Simulation summary

At the optB88-vdW+SOC level, CrPt3 (Pm-3m) (on the lattice of CrAu3) shows a magnetic moment of 0.73 μB per atom. Experiment gives unstrained CrPt3 (Cu3Au type, Pm-3m) a saturation moment per atom of 0.545 μB (0 K, ordered state).